First-principles data

DFT-r2SCAN gives the F-43m AlP host with tin incorporated at 3.12% of the aluminum lattice positions (7.6×10²⁰ cm⁻³) (periodic array of neutral dopants, at the undoped r2SCAN lattice, site symmetry -43m) (remark: not checked against measurements) an average bond length around Sn of 2.506 angstrom, an off-site displacement of the tin atom of 0.00 angstrom and a mean undoped-host bond length at the substitution site of 2.372 angstrom.